First-principles data

Na5Cm4Si4O17 (I-4) by r2SCAN => closest Si–O contact distance 1.63 Å, closest curium–oxygen separation 2.32 Å, closest Na–O contact distance 2.38 Å